Computed values

orthorhombic RuNiIr6 (space group Cmmm), (001) plane strained biaxially by +2.4%, remaining dimensions unchanged | DFT-r2SCAN | mean nearest-neighbor separation 2.685 Å | shortest Ru–neighbor distance in the first coordination shell 2.690 Å | maximum distance from Ru to its first-shell neighbors 2.759 Å